DFT results

| Crystal | Symmetry | Case | Theory | Remark | ΔEf [eV] |
|---|---|---|---|---|---|
| BaMoO₃ | P6₃/mmc, No. 194 | neutral Ba vacancy (site 1 of 2), 40-atom supercell, elemental reference states | HSE06 | doubtful: it includes the strain energy of another functional's geometry | 4.5 |
| IrCoNiAl₃ | Amm2, No. 38 | neutral Co vacancy, 24-atom supercell, elemental reference states | PBEsol | - | 0.7 |
| ordered In₀.₃₇₅Ga₀.₆₂₅As | Pm, No. 6 | neutral antisite Ga on the In sublattice (site 3 of 3), 32-atom supercell, elemental reference states | PBEsol | - | -0.2 |
| YInSe₂ | R3̄m, No. 166 | neutral interstitial H, 28-atom supercell, elemental reference states | r2SCAN | - | 1.5 |
| Mg₄Ta₃MnN₈ | R3̄m, No. 166 | neutral antisite Mn on the Ta sublattice, 32-atom supercell, elemental reference states | PET-OMat-S (machine-learned potential) | - | 2.1 |
| MgZr9In2 | P4/mmm | neutral N interstitial, 24-atom cell, from the pure elements | SOGGA11 | doubtful: it includes the strain energy of another functional's geometry | -3.3 |
| NbWCo₄ | P3̄m1, No. 164 | neutral antisite W on the Nb sublattice, 36-atom supercell, elemental reference states | r2SCAN | - | 0.5 |
| Sr₂CoPtN | P4/mmm, No. 123 | neutral antisite Sr on the Pt sublattice, 30-atom supercell, elemental reference states | AM05 | doubtful: it includes the strain energy of another functional's geometry | 1.2 |
| CaY₂Cu₂Al₇ | C2/m, No. 12 | neutral interstitial C, 36-atom supercell, elemental reference states | HSE06 | doubtful: it includes the strain energy of another functional's geometry | 1.8 |
| ZrRuSi | Cc, No. 9 | neutral Zr vacancy (9-fold site), 36-atom supercell, elemental reference states | r²SCAN+SOC | doubtful: it includes the strain energy of another functional's geometry | 4.0 |
| Ca2AgAl7 | P4mm | neutral Ca-on-Al antisite (site 1 of 5), 40-atom cell, from the pure elements | r2SCAN | - | 2.1 |
| SnSi₅C₃Ge₃ | Pmm2, No. 25 | neutral C vacancy (site 3 of 3), 48-atom supercell, elemental reference states | LDA | doubtful: it includes the strain energy of another functional's geometry | 0.6 |
| ordered Cd₀.₄Zn₀.₆S | Cm, No. 8 | neutral Cd vacancy (site 1 of 2), 30-atom supercell, elemental reference states | SOGGA11 | doubtful: it includes the strain energy of another functional's geometry | 3.5 |
| GaBP₂ | Pm, No. 6 | neutral interstitial Li, 24-atom supercell, elemental reference states | LDA | doubtful: it includes the strain energy of another functional's geometry | 0.7 |
| CaCu₆Sb₄ | P3, No. 143 | neutral Cu vacancy (7-fold site), 33-atom supercell, elemental reference states | r2SCAN | - | -0.2 |
| Ga₄PAs₂Sb | P4̄2m, No. 111 | neutral antisite P on the As sublattice, 32-atom supercell, elemental reference states | HSE06 | - | 0.0 |
| TiMo₂Si₂C₅ | P3m1, No. 156 | neutral C vacancy (site 1 of 5), 40-atom supercell, elemental reference states | PET-OMAD-S (machine-learned potential) | - | 0.8 |
| Li₅NbO₅ | C2/c, No. 15 | neutral O vacancy (site 3 of 3), 44-atom supercell, elemental reference states | vdW-DF-cx | doubtful: it includes the strain energy of another functional's geometry | 6.5 |
| Ti2WSi2 | P4/mbm | neutral W vacancy, 30-atom cell, from the pure elements | r²SCAN+SOC | doubtful: it includes the strain energy of another functional's geometry | 2.7 |
| In₇GaP₃As₅ | P1, No. 1 | neutral antisite As on the In sublattice (site 6 of 7), 32-atom supercell, elemental reference states | HSE06 | doubtful: it includes the strain energy of another functional's geometry | 2.3 |
| LaAgGa₆ | P4/mmm, No. 123 | neutral La vacancy, 32-atom supercell, elemental reference states | r²SCAN+SOC | doubtful: it includes the strain energy of another functional's geometry | 3.8 |
| NbWRuCo5 | Pmm2 | neutral Nb vacancy, 32-atom cell, from the pure elements | PET-MAD-S 1.6 (machine-learned potential) | - | 4.0 |
| Au8Cu4Bi | C2/m | neutral Au vacancy (site 1 of 4), 26-atom cell, from the pure elements | vdW-DF-C09 | doubtful: it includes the strain energy of another functional's geometry | 1.4 |
| Y₂PdAu₃Ga₄ | P4̄m2, No. 115 | neutral interstitial Pd, 30-atom supercell, elemental reference states | MS-B86bl | doubtful: it includes the strain energy of another functional's geometry | 0.7 |